First-principles data

Crystal, System, Functional, Remark, Quadrupole coupling C_Q of ⁶⁷Zn [MHz]
InGaZnO4 in a low-density amorphous state at 5.24 g/cm³, "Zn atom (bonded to 3 O; to 4 O without the defect; 1.60 Å from the defect) at an O vacancy holding one H (charge -1; as H on metal; the missing O was bonded to 1 In, 2 Ga and 1 Zn; nearest metals Zn at 1.6 Å, In at 2.0 Å, Ga at 2.3 Å, In at 3.2 Å and Ga at 3.4 Å)", LAK on r2SCAN geometries, "such values missed their lab check; a learned potential made the glass; it may ionize in a larger cell; metals trap two of the electrons, and in HSE06 such forms are almost never as stable as charge +1", 18.0